Computed values

crystal	space group	method	remark	highest optical phonon frequency at Γ [cm-1]
Sb3AlN2As2	P3m1, no. 156	DFT (PBEsol)	without LO-TO splitting	681
Ba5Zn6	P-6m2, no. 187	PET-OMat-S (machine-learned potential)	without LO-TO splitting	166
MgWMn2B4	Pmmm, no. 47	DFT (PBEsol)	without LO-TO splitting	864
Co4Ni3Ga	I4/mmm, no. 139	MACE-MPA-0 (machine-learned potential)	without LO-TO splitting	246
NiGaSn2O6	R3, no. 146	CHGNet 0.3.0 (machine-learned potential)	without LO-TO splitting	457
Sr4Zn	I4/mmm	HSE06 hybrid DFT	without LO-TO splitting	108
LiCu4S4	P-3m1, no. 164	PET-OMat-S (machine-learned potential)	without LO-TO splitting	433
ZrMg2Ga	I4/mmm, no. 139	PET-OMat-S (machine-learned potential)	without LO-TO splitting	298